Calculated properties

formula & case & theory & remark & initial-state O 1s binding-energy shift (relative to its element's mean in the defect-free film) [eV] & initial-state O 1s binding-energy shift (relative to the same atom without the defect) [eV] \\
\hline
InGaZnO4 (amorphous) & O atom (bonded to 2 In and 1 Zn; 2.77 Å from the defect) at interstitial H (charge -1; as H on metal; nearest metals Zn at 1.7 Å, Zn at 1.7 Å, In at 2.6 Å, Ga at 3.3 Å and Zn at 3.3 Å) & r2SCAN & not checked against measurements; a learned potential made the glass; usually not the lowest form at this charge; without the cell's charged background, about 0.2 eV higher per unit of positive charge; with the core hole its sign may differ & -0.45 & 0.01 \\